According to derived from r2SCAN and from AFQMC on cohesion (with the RPA's size correction), lithium arsenide (P63/mmc) has a cohesive energy per unit volume (AFQMC) of 0.175 eV/Å³. At the GGA-PBE level, NiBrCl (R3m) shows a ΔEf of -0.53 eV atom⁻¹. According to GGA-PBE, HoTa3WC5 (R3m) (ISPIN = 1) has a bulk modulus of 282 GPa. According to GGA-PBE, Pd6AgGa3 (C2/m) (ISPIN = 1) has a mean atomic volume of 15.4 Å³ per atom. According to r²SCAN, PaRhAs (P63/mmc) has a net magnetic moment μ of 0.32 μ_B/atom. At the r2SCAN+U level, Ca2CrO3 (Immm) shows a net magnetic moment μ of 0.00 μ_B/atom. According to HSE, W3TeI4 (P-1) has a calculated Eg (direct) of 1.98 eV. According to r²SCAN, ThNi3Pt2 (P6/mmm) has a net magnetic moment μ of 0.25 μ_B/atom.